Task: estimate the RPBE//rev-vdW-DF2 result for the reaction NiCp2* → Ni(Cp)* + (Cp)* on Al-terminated Ni2Al3(10-11) (remark: this method puts whole depositions too far uphill).
Answer: ΔE of reaction with adsorbates at infinite separation -2.71 eV

Q: What does rev-vdW-DF2 give for the Langmuir–Hinshelwood step from Co(acac)3* and O* to Co(CH3C(O)CHC(CH2)O)(acac)2* and OH* on Co(0001) (acac: acetylacetonate) (remark: this method puts whole depositions too far uphill)?
A: The ΔE of reaction with adsorbates at infinite separation is 0.07 eV.

Q: What does optB88-vdW//rev-vdW-DF2 give for the dissociation of adsorbed HCN into adsorbed CH and N on N-precovered Ir(111) (3.9 N atoms per nm²) (supercell area of 1.03 nm²) (remark: not checked against measurements)?
A: The ΔE of reaction with adsorbates at infinite separation is -0.14 eV.

Q: What does rev-vdW-DF2 give for the elementary step cyclo[C(CHO)CHCHCHCH]* + O* -> cyclo[C(CO)CHCHCHCH]* + OH* on the Rh(100) surface (remark: not checked against measurements)?
A: The ΔE of reaction with adsorbates at infinite separation is 0.04 eV.

Q: What does optB88-vdW//rev-vdW-DF2 give for CH3CH2CH2CH3* → CH3CH2CH2CH2* + H* on Al/Cu-terminated η2-CuAl(001) (axes b < c < a) (remark: not checked against measurements)?
A: The ΔE of reaction with adsorbates at infinite separation is -0.11 eV.

Q: What does r2SCAN+rVV10//rev-vdW-DF2 give for CC(O)O* dissociation into CO2* and C* on Ru(10-15) with 14.8 preadsorbed O atoms per nm² (supercell area of 1.35 nm²) (remark: not checked against measurements; the layer rearranges into a higher form than its reference, and a lower one may exist; the surface itself rearranges; the search may have missed a lower arrangement of the layer)?
A: The ΔE of reaction with adsorbates at infinite separation is -1.62 eV.

Task: estimate the r2SCAN+rVV10 result for the reaction Si-H + CH3OH → Si-OCH3 + H2 of one molecule with one Si-H bond in a-SiC:H with 42 at.% H (modeled as Si40C44H60) (averaged over 3 representative bonds) (remark: this method missed its lab check on reaction energies; the glass is a bond-switching model).
Answer: ΔE_rxn (vs. free molecule + empty glass, by-product removed to the gas phase, negative = favourable) -0.06 eV

Q: What does RPBE//rev-vdW-DF2 give for the reaction CH3* → CH2* + H* on Si-terminated tetragonal WSi2(112) precovered with 4.8 CH3 per nm² (1.24 nm² cell) (remark: not checked against measurements)?
A: The ΔE of reaction with adsorbates at infinite separation is -0.14 eV.

Q: What does r2SCAN+rVV10//rev-vdW-DF2 give for the MoO2I2 + Al → MoO2I + AlI reaction with all species adsorbed on Mo(111) (remark: this method puts whole depositions too far uphill; a bond is so stretched that an adsorbate may be little more than its pieces; a pose with a barely broken bond is lower)?
A: The ΔE of reaction with adsorbates at infinite separation is 0.63 eV.

Task: estimate the RPBE//rev-vdW-DF2 result for the reaction Ni(PF3)3* → Ni(PF3)2* + PF3* on Al-terminated NiAl(100) (remark: this method puts whole depositions too far uphill).
Answer: ΔE of reaction with adsorbates at infinite separation -2.28 eV

Task: estimate the r2SCAN+rVV10//rev-vdW-DF2 result for the reaction AlH(N(CH3)2)2* → AlH(N(CH3)2)* + N(CH3)2* on Al-terminated D023-ZrAl3(110) (remark: this method puts whole depositions too far uphill).
Answer: ΔE of reaction with adsorbates at infinite separation -0.04 eV

Task: estimate the RPBE//rev-vdW-DF2 result for the reaction Mo(NH3)(PF3)3* → Mo(NH3)(PF3)2* + PF3* on Mo/N-terminated β-Mo2N(001) (remark: this method puts whole depositions too far uphill).
Answer: ΔE of reaction with adsorbates at infinite separation -0.02 eV